First-principles data

compound & theory & remark & single-path rate of terrace migration by hopping at 25 °C [s⁻¹] & single-path rate of terrace migration by hopping at 100 °C [s⁻¹] & single-path rate of terrace migration by hopping at 250 °C [s⁻¹] & single-path rate of terrace migration by hopping at 400 °C [s⁻¹] \\
\hline
one adsorbed cobalt atom at a step with a triangular microfacet (B type) on the (0001) surface of zirconium & transition-state theory on PBEsol & the same calculation in r2SCAN+rVV10 missed its lab check on barriers; a lower route may have been missed; functionals disagree on its spin & 2e+07 & 2.3e+08 & 4e+09 & 1.9e+10 \\